adjacent Nb_W–C_S complex in free-standing monolayer 2H-WS₂; rev-vdW-DF2 (remark: not checked against measurements); association energy (positive if bound) for neutral pair from neutral constituents -0.05 eV
adjacent Zr_Mo–O_S complex in free-standing monolayer 2H-MoS₂; r2SCAN+rVV10 (remark: not checked against measurements); association energy (positive if bound) for neutral pair from neutral constituents 0.59 eV